| crystal | symmetry | theory | volume [Å³ per atom] |
|---|---|---|---|
| FeMoTa₄ | P4/mmm | r²SCAN | 16.4 |